{"compound": "bare monoclinic ZrO2(-111)", "system": "surface Zr atom (bonded to 6 O, and to Cl of the adsorbate; 1.1 Å below the adsorbate-free surface's top heavy atom; one of 2 alike) beside intact adsorbed AlCl3, coverage 0.75 per nm²", "method": "PBEsol ΔSCF on r2SCAN+rVV10 geometries", "remark": "its lab check passed, but had no case like this; at best metastable, as a reacted form is lower; less sure for a transition metal in a compound", "core-level Zr 3d5/2 binding-energy shift (relative to the substrate's own line) [eV]": 0.12}
{"compound": "hydroxylated β-Ga₂O₃(010) surface with 5.8 terminal and 5.8 bridging OH groups per nm²", "system": "Zr atom (in C6H18N3Zr; bonded to 3 N, and to 4 O of the surface) of the adsorbed product of the step O-H* + Zr(NMe2)4 → O-Zr(NMe2)3* + HNMe2, coverage 0.73 per nm²", "method": "HSE06 ΔSCF on r2SCAN+rVV10 geometries", "remark": "not checked against measurements; the product may have lower forms; less sure for a transition metal in a compound", "core-level Zr 3d5/2 binding-energy shift (relative to Zr bonded to 4 N in gaseous Zr(NMe2)4) [eV]": 0.47}
{"compound": "bare w-ZnO(101̄0)", "system": "Zr atom (in C9H17N2Zr; bonded to 2 N and 5 C, and to 2 O of the surface) of the adsorbed product of the step ZrCp(NMe2)3 → Zr(C5H5)(NMe2)2* + NMe2*, coverage 0.75 per nm²", "method": "PBEsol ΔSCF on r2SCAN+rVV10 geometries", "remark": "not checked against measurements; the product may have lower forms; less sure for a transition metal in a compound", "core-level Zr 3d5/2 binding-energy shift (relative to Zr bonded to 3 N and 5 C in gaseous ZrCp(NMe2)3) [eV]": 1.45}
{"compound": "amorphous HfO2 with 6.7 F per nm²", "system": "Zr atom (bonded to 4 Cl, and to 2 F of the surface) of intact adsorbed ZrCl4, coverage 0.84 per nm²", "method": "r2SCAN ΔSCF on r2SCAN+rVV10 geometries", "remark": "not checked against measurements; one small patch, and a learned potential made the glass; the surface is metastable, as it has a lower form; a bond of the surface opens; less sure for a transition metal in a compound", "core-level Zr 3d5/2 binding-energy shift (relative to Zr bonded to 4 Cl in gaseous ZrCl4) [eV]": -0.47, "initial-state part of the Zr 3d5/2 shift (relative to Zr bonded to 4 Cl in gaseous ZrCl4) [eV]": 0.65, "final-state (screening) part of the Zr 3d5/2 shift (relative to Zr bonded to 4 Cl in gaseous ZrCl4) [eV]": -1.12}
{"compound": "bare NiSi(010), in the setting Pnma, whose b is the shortest axis", "system": "Zr atom (bonded to 4 N, and to Ni and Si of the surface) of intact adsorbed Zr(NEtMe)4, coverage 0.44 per nm²", "method": "r2SCAN ΔSCF on r2SCAN+rVV10 geometries", "remark": "not checked against measurements; the thin slab distorts; the surface is metastable, as it has a lower form; partly dissociated, with a bond stretched by over 18%; less sure for a transition metal in a compound", "core-level Zr 3d5/2 binding-energy shift (relative to Zr bonded to 4 N in gaseous Zr(NEtMe)4, after adding the adsorbate-free surface's work function) [eV]": 0.27, "initial-state part of the Zr 3d5/2 shift (relative to Zr bonded to 4 N in gaseous Zr(NEtMe)4, after adding the adsorbate-free surface's work function) [eV]": 2.81, "final-state (screening) part of the Zr 3d5/2 shift (relative to Zr bonded to 4 N in gaseous Zr(NEtMe)4, after adding the adsorbate-free surface's work function) [eV]": -2.54}